First-principles data

Crystal; Symmetry; Theory; Remark; ΔE_mix vs. I-4m2 SrCdCr₂O₈ and I-4m2 BaCdCr₂O₈ [meV atom⁻¹]
tetragonal ordered Ba₀.₅Sr₀.₅CdCr₂O₈; P-4m2; PET-MAD-S 1.6 (machine-learned potential); doubtful: the cell and its end members may not have kept one structure; 3.622